Calculated properties

optB88-vdW//r²SCAN+rVV10 run on bare tungsten(110), tetrakis(dimethylamido)hafnium adsorbed on a full inhibitor layer of butylsilane (bound by SiH3(nBu) → SiC4H11* + ½ H2; 4.7 per nm²), less one molecule per cell,, 1.48 nm² cell (remark: not checked against measurements; the reference layer relaxed to a lower form) finished: adsorption energy for molecular (undissociated) adsorption, negative if favorable = -1.13 eV
optB88-vdW//r²SCAN+rVV10 run on amorphous HfO2 film surface with an areal OH density of 6.7/nm², MoCl5 adsorbed on a full inhibitor layer of trimethoxy(propyl)silane (bound by Si(nPr)(OMe)3 + H* → SiC5H13O2* + CH4O; 2.5 per nm²), 1.19 nm² cell (remark: not checked against measurements; one patch of a glass that a learned potential made) finished: adsorption energy for molecular (undissociated) adsorption, negative if favorable = -0.83 eV
optB88-vdW//r²SCAN+rVV10 run on bare Ru(0001), bis(1-dimethylamino-2-propoxo)nickel adsorbed, 1.57 nm² cell (remark: not checked against measurements; the adsorbed molecule has a nearly broken bond) finished: adsorption energy for molecular (undissociated) adsorption, negative if favorable = -2.86 eV
r²SCAN+rVV10 run on bare molybdenum(110), Si(NCO)4 adsorbed on a full inhibitor layer of butanethiol (bound by BuSH → C4H9S* + ½ H2; 5.9 per nm²), 1.54 nm² cell (remark: not checked against measurements) finished: adsorption energy for molecular (undissociated) adsorption, negative if favorable = -0.51 eV
optB88-vdW//r²SCAN+rVV10 run on bare TiN(100) slab, bis(acetylacetonato)dicarbonylruthenium adsorbed on a full inhibitor layer of butanethiol (bound by BuSH → C4H9S* + ½ H2; 5.6 per nm²), less one molecule per cell,, 1.78 nm² cell (remark: not checked against measurements; its electronic state is in doubt; the reference layer relaxed to a lower form) finished: adsorption energy for molecular (undissociated) adsorption, negative if favorable = -0.80 eV
HSE06-D3(BJ)//r²SCAN+rVV10 run on hydroxylated α-cristobalite SiO2(101) (4.9 single silanols/nm²), bis(ethylbenzene)molybdenum adsorbed, 1.63 nm² cell (remark: not checked against measurements) finished: adsorption energy for molecular (undissociated) adsorption, negative if favorable = -1.12 eV
HSE06-D3(BJ)//r²SCAN+rVV10 run on amorphous WO3 with 4.1 OH per nm² (a model of tungsten's native oxide), carrying the product of O-H* + Ru(C6H6)(chd) → O-Ru(C6H6)(chd·H)*, H2 adsorbed, 1.46 nm² cell (remark: not checked against measurements; one patch of a glass that a learned potential made) finished: adsorption energy for molecular (undissociated) adsorption, negative if favorable = -0.11 eV
rev-vdW-DF2//r²SCAN+rVV10 run on a-Al2O3 with 7.2 F/nm², bis(cyclopentadienyl)ruthenium adsorbed, 1.11 nm² cell (remark: not checked against measurements; one patch of a glass that a learned potential made; the slab has a lower form) finished: adsorption energy for molecular (undissociated) adsorption, negative if favorable = -0.90 eV